Calculated properties

MgSc2O4 (Cmce)
functional: HSE06
ρ_calc: 3.672 g/cc
average nearest-neighbor distance ⟨dNN⟩: 1.979 Å
unit-cell edge length a: 5.517 Å
lattice parameter b: 11.06 Å
length of lattice vector c: 5.281 Å
average distance from the Sc site to its 8 nearest neighbors: 2.514 Å

Mn3WB8 (Fmmm)
functional: optB88-vdW
DOS near EF (about ±0.4 eV): 0.520 states/eV per atom
spin polarization around the Fermi energy: 7.74 %
max. atomic spin moment ms: 2.696 μ_B

VRu2Hg (Fm-3m), under 10 GPa pressure
functional: SCAN+rVV10
mean atomic volume: 14 A^3/atom

MgHfIrZn (F-43m)
functional: PBEsol
DOS near EF (about ±0.2 eV): 0.551 states/eV per atom
Fermi velocity averaged over the Fermi surface: 4.876 10⁵ m/s
polycrystalline shear modulus in the Voigt-Reuss-Hill approximation: 51.45 GPa
Young's modulus E in the Hill approximation: 138.0 GPa
C11: 177.7 GPa
C12: 128.2 GPa

Li2RhIn (F-43m)
functional: PBEsol
e-ph coupling constant: 0.256
average distance an electron travels between collisions at room temperature: 13.88 nm

Cs2LiAuF6 (I4/mmm), +2.25% shear strain between [110] and [001]
functional: PBEsol
remark: without LO-TO splitting
top zone-centre optical mode: 583 cm⁻¹

HfAlC2 (P4/mmm)
functional: HSE06
K0: 200 GPa

In2GaAlP4 (Pm)
functional: LDA
remark: without LO-TO splitting
top zone-centre optical mode: 425 cm⁻¹